At the r2SCAN+rVV10 level, an N atom (bonded to 2 C and Hf) of intact adsorbed Hf(NEtMe)4 on uncovered (0001) face of ruthenium (at a coverage of 0.63/nm²) shows a N–C bond length of 1.45 angstrom, a N–Hf bond length of 2.09 angstrom and a height relative to the topmost heavy atom of the surface before adsorption of 4.6 angstrom.
At the r2SCAN+rVV10 level, an N atom (in C2H8NSi; bonded to 2 C and Si; accepting an H bond from O) of the adsorbed product of the step O-SiH(NMe2)2* → O-SiH2(NMe2)* + MeN=CH2 (earlier: SiH(NMe2)3 binds at O-H and loses NMe2 as HNMe2) on α-cristobalite SiO$_2$(101) surface with 4.9 single silanol groups per nm² (at a coverage of 0.61/nm²) (remark: the product may have lower forms) shows a N–C bond length of 1.47 angstrom, a N–Si bond length of 1.74 angstrom, an accepted H-bond length (H···acceptor, O donor) of 1.64 angstrom and a height relative to the topmost heavy atom of the surface before adsorption of 1.7 angstrom.